Computed values

Ti3IrPd2 [P4/mmm] by r2SCAN -> magnitude of the Pd quadrupole coupling constant 2.96 MHz, maximum palladium nuclear quadrupole resonance (NQR) frequency 0.887 MHz
orthorhombic Sb2Se3 [Pnma] by HSE06 with spin–orbit coupling -> 600 K intrinsic carrier concentration 4.6e+14 per cm³
MnAl (manganese aluminum) [No. 62] by r²SCAN with spin–orbit coupling -> magnetocrystalline anisotropy energy per unit volume 0.15 MJ/m³, E_MCA 0.026 meV per magnetic atom, anisotropy field Ba 0.29 T, hardness parameter κ 0.34, upper limit of the energy product 234 kJ/m³ [observed: MnAl (L1_0, P4/mmm): magnetic anisotropy constant = 1.7 MJ/m³ (K1)]
gurimite (barium orthovanadate), vanadium vacancy defect by r²SCAN with HSE06 band edges -> unpaired-spin count for q = 0 1, unpaired-spin count for q = -2 1
amorphous N57.14Si42.86, Ba at the Si position, mean over sites by HSE06 (remark: this method missed its lab check in oxides; a learned potential made the glass; only 2 of 6 sites gave a value) -> ε_vert(-1→0) − E_VBM 0.96 eV, energy separation from the vertical -1 → 0 level up to the conduction band edge 3.37 eV
Al2CS [P-4m2] by r2SCAN -> no 2.492, index of refraction for c-polarized light 2.542
Ti2Ni2AlBi [No. 122], Al vacancy defect by HSE06 -> (2+/3+) thermodynamic transition level above the valence band edge 0.17 eV, (2+/3+) thermodynamic transition level below the conduction band edge 0.49 eV, (+/2+) thermodynamic transition level above the valence band edge 0.25 eV, (+/2+) thermodynamic transition level below the conduction band edge 0.41 eV, (0/+) thermodynamic transition level above the valence band edge 0.31 eV, (0/+) thermodynamic transition level below the conduction band edge 0.35 eV
Cu2Hg0.25Fe0.75GeS4 [No. 121], randomly mixed alloy by r2SCAN -> net spin magnetic moment per atom 0.00 Bohr magnetons per atom
Ca2GeO4 [Pnma], Sb on Ge's site by DD-RSH-CAM -> (0/+) thermodynamic transition level above the valence band edge 5.26 eV, (0/+) thermodynamic transition level below the conduction band edge 2.45 eV, (−/0) thermodynamic transition level above the valence band edge 5.65 eV, (−/0) thermodynamic transition level below the conduction band edge 2.06 eV
Fr4RbHg3F12 [Im-3m] by r2SCAN -> maximum mercury nuclear quadrupole resonance (NQR) frequency 72.7 MHz
La2Co2P2N [No. 12] by r²SCAN with spin–orbit coupling -> magnetocrystalline anisotropy energy per unit volume 0.59 MJ/m³, E_MCA 0.22 meV per magnetic atom, anisotropy field Ba 5.6 T, hardness parameter κ 3.23, upper limit of the energy product 14 kJ/m³
FeGa3 (iron trigallide) [No. 136], on the r2SCAN structure by G₀W₀@PBE -> calculated minimum direct band gap 0.74 eV
Ba8Mg2Ag [No. 12] by r2SCAN -> crystal binding energy relative to isolated atoms 2.10 eV atom⁻¹, density of states at the Fermi energy 0.83 per eV per atom, unrenormalized Sommerfeld coefficient γ0 21.4 mJ/(mol K²), mass density 3.81 g/cm^3
SrNiO3 [P63mc], holes by HSE06 with spin–orbit coupling -> absolute Seebeck coefficient S(T = 900 K) at doping level N = 1e+18 cm⁻³ 856 μV/K, absolute Seebeck coefficient S(T = 900 K) at doping level N = 1e+19 cm⁻³ 658 μV/K, absolute Seebeck coefficient S(T = 900 K) at doping level N = 1e+20 cm⁻³ 461 μV/K, absolute Seebeck coefficient S(T = 900 K) at doping level N = 1e+21 cm⁻³ 270 μV/K
RbY6C2Br12 [No. 2] by r²SCAN+rVV10 -> electron band mass 2.80 m0
LiBa3TcO6 [No. 15] by r²SCAN shifted to the HSE06 gap -> α at 589 nm (direct transitions only) 10 per μm